DFT results

Within PBEsol, vacancy-compensated Mg-doped Pca2₁ ZrO₂, Mg on 3.12% of cation sites and vacancies on 1.56% of O sites ((001) layer, +2% biaxial strain, one quasi-random Zr₃₁MgO₆₃ structure, lowest polarization-inversion path found with no constraint on the path, 32 formula units) (remark: not checked against measurements; the path passes a structure below both polar states; its saddle is one of uniform reversal) is found to have a switching barrier of 16.3 meV per formula unit.